TaNbN2 [P-6m2], partner: Zn(0001), face: (0 0 1) by a learned potential, on a structure that it relaxed and DFT didn't -> ML force field W_adh for the interface with Zn(0001) (MLFF-optimised structure, not re-optimised by DFT) 3.56 J m⁻²